AlIrO4(110) surface in Cmmm, terminated by a half-occupied layer of Al over O by r2SCAN -> azimuthally averaged tensile surface stress -5.5 N/m
PtSnTe(110) surface in P213, terminated by a half-occupied layer of Te over Pt2SnTe by r2SCAN -> azimuthally averaged tensile surface stress 0.9 N/m
Ba2IrPtIn4(010) surface in Amm2, terminated by Ba2IrPtIn4 over Ba2IrPtIn4 by r2SCAN -> azimuthally averaged tensile surface stress 0.7 N/m
CuAl2-type Ta2Ni(211) surface, terminated by Ni over Ta by r2SCAN -> azimuthally averaged tensile surface stress 3.2 N/m
Pt8Al21(101) surface in I41/a, terminated by Al over PtAl2 by r2SCAN -> azimuthally averaged tensile surface stress 1.9 N/m
Sc2IrPt(100) surface in P4/mmm, terminated by a half-occupied layer of IrPt over 2 Sc by r2SCAN -> azimuthally averaged tensile surface stress 2.2 N/m
LuFe2Si2(101) surface in I4/mmm, terminated by a half-occupied layer of Lu over Fe by r2SCAN -> azimuthally averaged tensile surface stress -0.1 N/m
Bi2OS2 in Cmc21, (150) surface, ending in BiS over Bi by r2SCAN -> azimuthally averaged tensile surface stress -0.1 N/m
CaCuIn2 in Cmcm, (010) surface, ending in Ca over 2 In by r2SCAN -> azimuthally averaged tensile surface stress 0.3 N/m
La8CoRuRh2(001) surface in P2/m, terminated by a half-occupied layer of Rh over 2 La by r2SCAN -> azimuthally averaged tensile surface stress 0.2 N/m
ordered Mg0.2Hg0.8S(11-20) surface in P3m1, terminated by MgHg4S5 over MgHg4S5 by r2SCAN+rVV10 -> azimuthally averaged tensile surface stress 0.3 N/m
Mg5Pt4Au(001) surface in P4/mmm, terminated by a half-occupied layer of Au over Mg by r2SCAN -> azimuthally averaged tensile surface stress 1.5 N/m
ScFe4Al8(110) surface in I4/mmm, terminated by a half-occupied layer of Fe over 2 Al by r2SCAN -> azimuthally averaged tensile surface stress 0.8 N/m
Zr3AsN in Cmcm, (130) surface, ending in As over Zr by r2SCAN -> azimuthally averaged tensile surface stress 2.2 N/m
monoclinic CuF2 in P21/c, (100) surface, ending in F over Cu by r2SCAN -> azimuthally averaged tensile surface stress 0.6 N/m
C15 YCo2(110) surface, terminated by a half-occupied layer of Co over YCo by r2SCAN -> azimuthally averaged tensile surface stress 1.4 N/m
Sc6CN2(20-1) surface in C2/m, terminated by 3 Sc over CN2 by r2SCAN -> azimuthally averaged tensile surface stress 0.9 N/m
Ag2Cr2O7 in P-1, (100) surface, ending in O over O and O by r2SCAN -> azimuthally averaged tensile surface stress 0.2 N/m
Chevrel-phase LaMo6Se8(11-20) surface, terminated by a half-occupied layer of Se over a half-occupied layer of Se and Mo by r2SCAN -> azimuthally averaged tensile surface stress 0.9 N/m
Pa in I4/mmm, (101) surface, ending in Pa over Pa by r2SCAN -> azimuthally averaged tensile surface stress 1.9 N/m
Ta4Nb3(0001) surface in R-3m, terminated by Nb over Ta, Ta, Nb and Ta by r2SCAN -> azimuthally averaged tensile surface stress 1.5 N/m
ScTi2Cu4(110) surface in I4/mmm, terminated by ScTi2Cu4 over ScTi2Cu4 by r2SCAN -> azimuthally averaged tensile surface stress 1.7 N/m
TaMn2B4(112) surface in Immm, terminated by B over MnB by r2SCAN -> azimuthally averaged tensile surface stress 3.5 N/m
K2CdSb(SH)S3(010) surface in P-1, terminated by K over K and S by r2SCAN+rVV10 -> azimuthally averaged tensile surface stress 0.1 N/m